Simulation summary

a-SiO2 surface at a coverage of 4.1 OH/nm², band of the antisymmetric C-H stretch of CH2 bonded to C and N (2 modes per cell) at the reacting site after the step O-H* + SiMe3(NEt2) → O-SiMe2(NEt2)* + CH4, cell covering 1.5 square nanometres / rev-vdW-DF2 (remark: one small patch, and a learned potential made the glass; the product may have lower forms) / mean internuclear distance r of the bonds taking part in the stretch: 1.104 Å